Task: estimate the r2SCAN+rVV10 result for the (001) facet of F2O4Pb2Se in C2/c (8.3 Å thick film).
Answer: electron affinity 2.30 eV

Q: What does HSE give for GdIr2Ti2 in Fmmm?
A: The calculated band gap is 0.00 eV.

Task: estimate the HSE result for the (010) facet of Ag2AuF6Ga in C2/m (17.1 Å thick film).
Answer: surface energy 0.21 J/m2

Q: What does LAK give for the (100) facet of B2C2Sr in I4/mcm (10.8 Å thick film) (remark: doubtful: it includes the strain energy of another functional's geometry)?
A: The surface energy is 1.82 J/m2.

Q: What does HSE12 give for the (100) surface of V3Mo3Al in P-1 (10.2 Å film) (remark: doubtful: it includes the strain energy of another functional's geometry)?
A: The surface energy is 2.93 J/m2.

Task: estimate the HSE result for zinc incorporated on the indium sublattice (ZnIn) in InNi3S2Sn in R-3m (1 of 4 replaced).
Answer: density of states within about 0.4 eV of the Fermi level 0.288 states/eV per atom

Task: estimate the PBEsol+DMFT result for zirconium incorporated on the calcium sublattice (ZrCa) in powellite (calcium molybdenum oxide) (1 of 4 replaced).
Answer: largest lasting moment of a d shell in the paramagnet 0.802 μB and largest instantaneous moment of a d shell 1.640 μB

Q: What does r²SCAN give for the neutral gallium self-interstitial (Ga_i) in Ba2GaPd4Zn3 in P-4m2 (30-atom supercell, referenced to the pure elements)?
A: The defect formation energy is 0.91 eV.

Q: What does GGA-PBEsol give for AsFrSe3 in P2_1?
A: The calculated band gap is 1.31 eV.

Task: estimate the DFT-LDA result for neutral phosphorus on the nickel site (PNi) in Nb4NiP in P4/mcc (24-atom supercell, referenced to the pure elements) (remark: doubtful: it includes the strain energy of another functional's geometry).
Answer: defect formation energy -2.30 eV

Task: estimate the r²SCAN result for the (010) surface of Ba2Se3 in P-1 (9.8 Å film).
Answer: surface energy 0.45 J/m2

Q: What does r²SCAN give for tungsten incorporated on the aluminum sublattice (WAl) in copper(II) aluminate spinel (1 of 16 replaced)?
A: The density of states within about 0.4 eV of the Fermi level is 0.246 states/eV per atom, the spin polarisation near the Fermi level is -97.39 %, the net spin moment of the cell is 5 μB and the largest spin moment on one atom is 0.499 μB.

Q: What does HSE give for the neutral ruthenium vacancy (VRu) (site 1 of 4) in Ir2Nb3Ru7 in P-4m2 (48-atom supercell, referenced to the pure elements) (remark: doubtful: it includes the strain energy of another functional's geometry)?
A: The defect formation energy is 2.81 eV.

Q: What does HSE give for the neutral zinc vacancy (VZn) (next to 4 S) in CdS2SeZn2 in R3m (24-atom supercell, referenced to the pure elements) (remark: doubtful: it includes the strain energy of another functional's geometry)?
A: The defect formation energy is 4.84 eV.

Task: estimate the HSE result for the neutral titanium vacancy (VTi) in cadmium titanium oxide (CdTiO3) in Pmc2_1 (40-atom host supercell).
Answer: calculated gap between filled and empty levels 0.321 eV, net spin moment of the cell 4 μB and largest spin moment on one atom 0.745 μB

Q: What does GGA-PBEsol give for Al4PtRh3 in Pmmm?
A: The calculated band gap is 0.00 eV.